Computed values

## AlFe9Si6 (space group No. 1), middle pair
r²SCAN results
remark: doubtful: the reference from which the result counts may be unsound
pair binding energy (negative = bound): 0.861 eV

## Si27PC4 (space group No. 1), middle pair
HSE06 results
remark: doubtful: it includes the strain energy of another functional's geometry
pair binding energy (negative = bound): 0.399 eV

## Al4GaB7P12 (space group P3m1), middle pair
optB86b-vdW results
remark: doubtful: it includes the strain energy of another functional's geometry
pair binding energy (negative = bound): -0.515 eV

## Ge3Ga2Si31 (space group Fmm2), far pair
r²SCAN results
remark: doubtful
pair binding energy (negative = bound): 0.061 eV

## Ga7CoN8 (space group Fmmm), close pair
MACE-MPA-0 (machine-learned potential) results
pair binding energy (negative = bound): -0.060 eV

## La3Ni3Au3Sn5Sb (space group No. 1), close pair
HSE06 results
remark: doubtful: it includes the strain energy of another functional's geometry
pair binding energy (negative = bound): 0.039 eV

## Mg2Cd4Zn2PTe7 (space group Cm), close pair
PET-OMat-S (machine-learned potential) results
pair binding energy (negative = bound): 0.576 eV

## Cu7IrAl8O16 (space group No. 12), middle pair
r²SCAN+D3(BJ)-ATM results
remark: doubtful: it includes the strain energy of another functional's geometry
pair binding energy (negative = bound): -0.315 eV

## Ir4SeO7 (space group P1), far pair
HSE06 results
remark: doubtful: it includes the strain energy of another functional's geometry
pair binding energy (negative = bound): -0.730 eV

## Pd8Te7Cl (space group No. 25), middle pair
LDA results
remark: doubtful: it includes the strain energy of another functional's geometry
pair binding energy (negative = bound): 0.158 eV

## Ge7SbSi16 (space group C2/m), close pair
HSE06 results
remark: doubtful: it includes the strain energy of another functional's geometry
pair binding energy (negative = bound): 0.249 eV

## Re3Cl8F (space group No. 8), far pair
rVV10 results
remark: doubtful: the reference from which the result counts may be unsound
pair binding energy (negative = bound): -0.312 eV

## Li3Ta3O8N (space group No. 1), far pair
PBEsol results
remark: doubtful: the reference from which the result counts may be unsound
pair binding energy (negative = bound): -0.285 eV

## Rh4ScSn7 (space group No. 71), close pair
optPBE-vdW results
remark: doubtful: it includes the strain energy of another functional's geometry
pair binding energy (negative = bound): 0.107 eV

## Ga4B4P5TeSb2 (space group No. 1), far pair
HSE06 results
remark: doubtful: it includes the strain energy of another functional's geometry
pair binding energy (negative = bound): 0.017 eV

## ordered Hf0.25Zr1.75S (space group No. 164), middle pair
HSE06 results
remark: doubtful: it includes the strain energy of another functional's geometry
pair binding energy (negative = bound): 0.000 eV